SOGGA11 predicts that triclinic Al₅Ir₂NiCo₂ (#2) (C2/m order) (remark: doubtful: it includes the strain energy of another functional's geometry) has a ΔE vs. Cm order of 3.704 meV/atom.